{"formula": "InGaZnO₄ (amorphous)", "case": "Ga atom (bonded to 5 O; to 4 O without the defect; 2.42 Å from the defect) at interstitial H (charge -1; as a hydroxyl; nearest metals Ga at 2.2 Å, Zn at 2.4 Å, Ga at 2.4 Å, In at 2.9 Å and Ga at 3.0 Å)", "xc": "r2SCAN", "remark": "such values missed their lab check; a learned potential made the glass; metals trap two of the electrons, and in HSE06 such forms are almost never as stable as charge +1; includes a lasting rearrangement of the glass", "quadrupole coupling C_Q of ⁷¹Ga [MHz]": -8.4, "field-gradient asymmetry η": 0.23}